* Ba2Sb (space group I4/mmm): PBEsol electrical resistivity at 300 K 140.4 micro-ohm cm
* RbCa(CO3)F (space group P-6m2): r2SCAN (remark: without LO-TO splitting) highest-frequency Γ mode without LO–TO splitting 1476 1/cm
* beta-Mg2P2O7: r2SCAN crystal density 3.15 g/cm3, energy relative to competing phases -20 meV/atom, cohesive energy per atom 5.50 eV/atom; vs lab value: Mg2P2O7 (monoclinic, P21/c): density = 3.058 g/cm³
* Ti4NiH5 (space group Cmc2_1): r2SCAN net magnetic moment μ 0.00 μB per atom
* Cs4BaI6 (space group C2/m): r2SCAN+rVV10 net magnetic moment μ 0.00 μB per atom
* Zn3BeS4 (space group Pm): r2SCAN atomic volume 18.2 Å³ per atom
* NaAlO2 (space group I-42d): r2SCAN net magnetic moment μ 0.00 μB per atom
* InTe2 (space group P-3m1): r2SCAN+rVV10 net magnetic moment μ 0.00 μB per atom
* W3Se2S4 (space group P-62m): r2SCAN+rVV10 crystal density 7.41 g/cm3, energy relative to competing phases 26 meV/atom, cohesive energy per atom 5.56 eV/atom
* FeRh4Ir (space group P4/mmm): r2SCAN RMS Fermi velocity vF,rms 3.89 10⁵ m/s
* Bi2OS2 (space group P4/nmm): r2SCAN high-frequency dielectric constant ε∞ 13.48
* MnPS3 (space group C2/m): r2SCAN+rVV10 CBM effective mass 1.18 mₑ
* CaYO(BO3) (space group R32): r2SCAN crystal density 4.00 g/cm3, cohesive energy per atom 6.71 eV/atom
* Cs2TeO4 (space group P4_122), temperature: 300: Boltzmann equation in PET-MAD, on a structure that the potential relaxed and DFT didn't directionally averaged lattice contribution to the thermal conductivity at room temperature (MLFF + BTE) 0.70 W/m·K, largest principal value of the lattice thermal conductivity tensor at room temperature (machine learning interatomic potential, phonon BTE) 1.24 W/m·K, lowest directional lattice thermal conductivity at room temperature from the Boltzmann transport equation with a machine-learning interatomic potential 0.43 W/m·K, max-to-min anisotropy ratio of the phonon thermal conductivity at room temperature from BTE calculations with a machine-learned force field 2.89, average lattice thermal conductivity without isotope scattering at room temperature from the Boltzmann transport equation with a machine-learned interatomic potential 0.70 W/m·K, mean frequency-normalised phonon linewidth at room temperature from MLIP-based Boltzmann transport 3.0 %
* ScInTe2 (space group R-3m): r2SCAN+rVV10 ω_max(Γ) without LO-TO splitting 242 1/cm, lowest optical phonon frequency 54 1/cm, vibrational frequency of scandium moving in phase with its own copies 184 1/cm
* Y2MgZnSn2 (space group Immm): r2SCAN crystal density 5.75 g/cm3, energy relative to competing phases 57 meV/atom, DOS at EF 0.31 per eV per atom